Task: estimate the MACE-MPA-0 (machine-learned potential) result for IrPtCu [P4/nmm].
Answer: bulk modulus 235 GPa

Task: estimate the PBEsol result for Ba4CaSe5 [R-3m].
Answer: Debye temperature ΘD from the average sound velocity 225.8 K

Task: estimate the r²SCAN result for SrMg2Zn2 [I4/mmm].
Answer: average volume per atom 24.0 A^3/atom

Task: estimate the TM result for Ti3MoCN3 [Pmm2] (remark: doubtful: it includes the strain energy of another functional's geometry).
Answer: enthalpy of formation -1.31 eV/atom

Task: estimate the SevenNet-l3i5 (machine-learned potential) result for Zr2VRe [R-3m].
Answer: Debye temperature ΘD from the average sound velocity 129.2 K

Task: estimate the rVV10 result for La3N2 [R-3m].
Answer: average volume per atom 23.4 A^3/atom

Q: What does r2SCAN+D3(BJ) give for seleninyl fluoride (SeOF2) [P1] (at 1 GPa) (remark: without LO-TO splitting)?
A: The highest-frequency Γ mode without LO–TO splitting is 1009 cm^-1.

Q: What does HSE06 give for Ag5Sn [R32]?
A: The average volume per atom is 18.6 A^3/atom.

Task: estimate the PBEsol result for RbNaS [P-6m2].
Answer: enthalpy of formation -0.99 eV/atom

Q: What does GW (G0W0 from HSE06) give for GaPOS3 [P1] (-1.2% uniaxial strain along [001])?
A: The computed lowest direct bandgap is 5.266 eV.

Task: estimate the PBEsol result for PbSb2O6-type calcium metaantimonate [P-31m] (-4.5% biaxial strain in the (0001) plane, other dimensions held).
Answer: CBM effective mass 0.42 m_0

Task: estimate the r²SCAN result for β-zirconium molybdate (-0.75% uniaxial strain along [001]).
Answer: elastic strain energy 0.358 meV atom⁻¹ and longitudinal stress in uniaxial tension (+) or compression (−) -1.161 GPa